First-principles data

orthorhombic Pr$_3$Cu$_4$Sn$_4$ (Immm) was studied in r2SCAN, where its volume equals 22.2 Å³/atom. Within r²SCAN+U, the triclinic Zn$_9$Mn$_3$(PO$_4$)$_8$(001) surface (P$\bar{1}$) is found to have a surface energy of 0.58 J/m2. Within HSE06, Ca2NH (Fd-3m) is found to have a calculated band gap of 2.44 eV. hexagonal Ti$_4$SnN$_3$ (P6$_3$/mmc) was studied in r2SCAN, where its density equals 6.19 g/cm³, its energy above competing phases equals 21 meV/atom, its cohesive energy equals 6.09 eV/atom and its states at Fermi level equals 0.50 per eV per atom.